Within r2SCAN, GaMn5Ti6 in Immm, no. 71 is found to have a plasma frequency of 3.38 eV, a rms Fermi velocity of 2.69 ×10⁵ m/s, a resistivity times mean free path of 13.3 ×10⁻¹⁶ Ω m², a lowest plasma frequency of 3.08 eV, a highest plasma frequency of 3.79 eV and a resistivity times mean free path along best axis of 10.3 ×10⁻¹⁶ Ω m².
SrPtZn in P4/nmm was studied in r2SCAN, where its colour CIELAB (L*) equals 81, its colour CIELAB (a*) equals 1, its colour CIELAB (b*) equals 13 and its colour CIELAB (C*) equals 13.